Simulation summary

When RhF3 (space group R-3c) is calculated with HSE06 hybrid DFT, the calculated direct gap E_g^dir is 3.27 eV and the calculated E_g (with SOC) is 3.14 eV.
When the cesium barium indium bromide Cs2BaIn2Br6 (space group C2/m) is calculated with HSE06 hybrid DFT, the calculated direct gap E_g^dir is 3.25 eV and the calculated E_g (with SOC) is 3.22 eV.
When the lithium lanthanum oxide LiLaO2 (space group P21/c) is calculated with GW (G₀W₀@r2SCAN), the calculated direct gap E_g^dir is 5.99 eV, the Z_VBM is 0.76, the spectral weight of the quasiparticle peak at the CBM is 0.82, the calculated E_g (with SOC) is 5.71 eV and the calculated smallest same-k valence-to-conduction gap with SOC is 5.99 eV.
We ran HSE06 hybrid DFT on C7H5ClO2Ru (space group P21/c) and found that its calculated direct gap E_g^dir is 4.08 eV and its calculated E_g (with SOC) is 4.06 eV.
When MnHf(AsO4)2 (space group I-4m2) is calculated with HSE06 hybrid DFT, the calculated direct gap E_g^dir is 4.14 eV and the calculated E_g (with SOC) is 4.12 eV.
We ran HSE06 hybrid DFT on AlPO4 (space group C2) and found that its calculated direct gap E_g^dir is 7.47 eV and its calculated E_g (with SOC) is 7.43 eV. As measured, AlPO4 (phase not stated) has an optical gap of 8.1 eV.
We ran r2SCAN+rVV10 on the Ba-In-Bi compound BaInBi (space group Pnma) and found that its calculated direct gap E_g^dir is 0.47 eV and its calculated E_g (with SOC) is 0.00 eV.
When the cesium scandium tin chloride CsScSnCl6 (space group P312) is calculated with HSE06 hybrid DFT, the calculated direct gap E_g^dir is 4.24 eV, the calculated E_g (with SOC) is 4.17 eV and the calculated smallest same-k valence-to-conduction gap with SOC is 4.19 eV.
We ran HSE06 hybrid DFT on the potassium barium uranium oxide K4BaU3O12 (space group Im-3m) and found that its calculated direct gap E_g^dir is 3.91 eV, its calculated E_g (with SOC) is 3.17 eV and its calculated smallest same-k valence-to-conduction gap with SOC is 3.17 eV.
We ran r2SCAN meta-GGA on RbSeF6 (space group R-3m) and found that its calculated direct gap E_g^dir is 0.76 eV.
We ran HSE06 hybrid DFT on the calcium indium gallium sulfide Ca2InGaS5 (space group Cmc21) and found that its calculated direct gap E_g^dir is 2.97 eV and its calculated E_g (with SOC) is 2.87 eV.
When the francium copper tin fluoride Fr2Cu3SnF12 (space group R-3m) is calculated with HSE06 hybrid DFT, the calculated direct gap E_g^dir is 4.67 eV and the calculated E_g (with SOC) is 4.65 eV.
When the potassium sodium iron oxide KNa2FeO3 (space group Pnma) is calculated with HSE06 hybrid DFT, the calculated direct gap E_g^dir is 4.19 eV.
We ran HSE06 hybrid DFT on C15H9BrClN2O3Re (space group P-1) and found that its calculated direct gap E_g^dir is 2.67 eV, its calculated E_g (with SOC) is 2.52 eV and its calculated smallest same-k valence-to-conduction gap with SOC is 2.56 eV.
We ran GW (G₀W₀@r2SCAN) on SrB2S4 (space group R-3) and found that its calculated direct gap E_g^dir is 4.75 eV, its Z_VBM is 0.77, its spectral weight of the quasiparticle peak at the CBM is 0.80, its calculated E_g (with SOC) is 4.75 eV and its calculated smallest same-k valence-to-conduction gap with SOC is 4.75 eV.
We ran HSE06 hybrid DFT on the strontium cobalt indium germanide SrCo4In2Ge4 (space group I-42m) and found that its calculated direct gap E_g^dir is 0.66 eV and its calculated E_g (with SOC) is 0.44 eV.
We ran HSE06 hybrid DFT on HfSnSi2O7 (space group C2) and found that its calculated direct gap E_g^dir is 4.16 eV, its calculated E_g (with SOC) is 4.13 eV and its calculated smallest same-k valence-to-conduction gap with SOC is 4.13 eV.
We ran r2SCAN+rVV10 on Na4PoSe (space group P4/mmm) and found that its calculated direct gap E_g^dir is 1.90 eV and its calculated E_g (with SOC) is 1.31 eV.
When NaErGeO4 (space group Pnma) is calculated with HSE06 hybrid DFT (remark: 4f levels left out), the calculated direct gap E_g^dir is 5.65 eV.
We ran HSE06 hybrid DFT on MgCr2S4 (space group Fd-3m) and found that its calculated direct gap E_g^dir is 2.87 eV.
We ran HSE06 hybrid DFT on MoO2(HPO4)·H2O (space group P21/m) and found that its calculated direct gap E_g^dir is 4.85 eV and its calculated E_g (with SOC) is 4.65 eV.
We ran HSE06 hybrid DFT on the lithium lutetium bromide Li3LuBr6 (space group C2) and found that its calculated direct gap E_g^dir is 5.77 eV, its calculated E_g (with SOC) is 5.51 eV and its calculated smallest same-k valence-to-conduction gap with SOC is 5.72 eV.
We ran r2SCAN meta-GGA on AgScPaS4 (space group Imma) and found that its calculated direct gap E_g^dir is 0.20 eV and its calculated E_g (with SOC) is 0.06 eV.
When the ytterbium bromide YbBr2 (space group Pbca) is calculated with HSE06 hybrid DFT, the calculated direct gap E_g^dir is 3.31 eV, the calculated E_g (with SOC) is 2.69 eV and the calculated smallest same-k valence-to-conduction gap with SOC is 2.69 eV.
When C10H10O4 (space group P21/c) is calculated with HSE06 hybrid DFT, the calculated direct gap E_g^dir is 5.46 eV and the calculated E_g (with SOC) is 5.44 eV.
When NaAcTi2O6 (space group Imm2) is calculated with r2SCAN meta-GGA, the calculated direct gap E_g^dir is 2.39 eV and the calculated E_g (with SOC) is 2.39 eV.
We ran HSE06 hybrid DFT on anti-Ruddlesden-Popper Sr4Sb2O (space group I4/mmm) and found that its calculated direct gap E_g^dir is 1.69 eV, its calculated E_g (with SOC) is 1.35 eV and its calculated smallest same-k valence-to-conduction gap with SOC is 1.49 eV.
When Zn2NiSeO6 (space group C2/c) is calculated with HSE06 hybrid DFT, the calculated direct gap E_g^dir is 2.74 eV.
When Fr2RbCmF6 (space group Fm-3m) is calculated with HSE06 hybrid DFT, the calculated direct gap E_g^dir is 5.26 eV and the calculated E_g (with SOC) is 4.48 eV.
When CaSeO4 (space group I41/amd) is calculated with HSE06 hybrid DFT, the calculated direct gap E_g^dir is 5.84 eV and the calculated E_g (with SOC) is 5.85 eV.
When C22H20Ag2F6N4O6S2 (space group P-1) is calculated with r2SCAN+rVV10, the calculated direct gap E_g^dir is 3.05 eV.
When Ti6CBr12 (space group P-1) is calculated with HSE06 hybrid DFT, the calculated direct gap E_g^dir is 1.75 eV.